{"formula": "Mg7Li", "sg": "P-6m2", "case": "-1.5% biaxial strain in the (0001) plane", "xc": "MEAM (force field)", "E(ε) − E(0) [meV atom⁻¹]": 2.251, "average in-plane stress (tensile positive) [GPa]": -1.093}